{"compound": "monoclinic PtSn2S5Se", "space_group": "Cm", "method": "vdW-DF-C09", "hole conductivity effective mass (directional harmonic mean) [mₑ]": 0.627}
{"compound": "monoclinic ordered Sn0.1875Ge0.4375Si0.375", "space_group": "Cm", "system": "point defect Al_Ge (site 2 of 7), 1 in 14", "method": "MACE-MPA-0 (machine-learned potential)", "substitution energy [eV]": 0.39}
{"compound": "cubic Fe4LaSr3O12", "space_group": "Im-3m", "system": "point defect La_Sr^0, 40-atom cell", "method": "HSE", "mean density of states in a window of roughly ±0.4 eV centred on EF [states/eV per atom]": 0.080, "total magnetic moment per cell [Bohr magnetons]": 35, "maximum local spin moment [Bohr magnetons]": 3.821}
{"compound": "(110) tetragonal SnIn4Te5 surface", "space_group": "I4/mmm", "system": "12.4 Å film", "method": "r²SCAN", "mean nearest-neighbour distance [Å]": 3.039, "slab thickness between the outermost nuclei [Å]": 9.861, "closest atom–atom distance [Å]": 2.977}
{"compound": "(010) orthorhombic PdRu3Zr2Si3 surface", "space_group": "Amm2", "system": "21.7 Å film", "method": "LDA", "remark": "doubtful: it includes the strain energy of another functional's geometry", "E_surf [J m-2]": 2.71}
{"compound": "(110) half-Heusler RhTiSb surface", "space_group": "F-43m", "system": "8.6 Å film", "method": "r2SCAN+D3(BJ)-ATM", "VBM depth below vacuum [eV]": 4.34}
{"compound": "(100) tetragonal RhIrW2 surface", "space_group": "I4/mmm", "system": "9.7 Å film", "method": "GGA-PBEsol", "E_surf [J m-2]": 3.66}
{"compound": "tetragonal Mo2W2TaSi10", "space_group": "I4/mmm", "method": "HSE", "formation enthalpy [eV atom⁻¹]": -0.45}